First-principles data

## SnPSeS2 (Pc), wavelength: 2090
crystal optics for second-harmonic generation (r2SCAN+rVV10's bands, shifted to HSE06's gap) results
birefringent walk-off at the best phase-matching orientation for a 2090 nm pump: 1.8 °
refractive-index anisotropy at 2090 nm: 0.107
shortest phase-matching SHG output wavelength: 795 nm

## Ga4GeS4 (Cc), wavelength: 2090
crystal optics for second-harmonic generation (r2SCAN+rVV10's bands, shifted to HSE06's gap) results
birefringent walk-off at the best phase-matching orientation for a 2090 nm pump: 0.4 °
refractive-index anisotropy at 2090 nm: 0.045
shortest phase-matching SHG output wavelength: 977 nm